{"formula": "In3Ga5P8", "sg": "Pm", "xc": "vdW-DF-C09", "electron effective mass m* [m_0]": 0.14}